Computed values

Compound  System  Method  Remark  Excess normal force per unit width per face along the 3.04 Å cell edge (positive in tension) [N/m]  Surface excess stress per side of the slab, at right angles to the 3.04 Å cell axis (negative if compressive) [N/m]  abs. excess shear stress (per face, along the 3.04 Å cell axis) [N/m]
a free-standing (001) film of 2 cation layers cut from β (C2/m) Ga2O3  indexed on a 12.2 × 3.0 × 5.8 Å cell, bare  r2SCAN+rVV10  not checked against measurements; the film left that phase as it relaxed, and what it became depends on the search  -1.17  5.06  0.01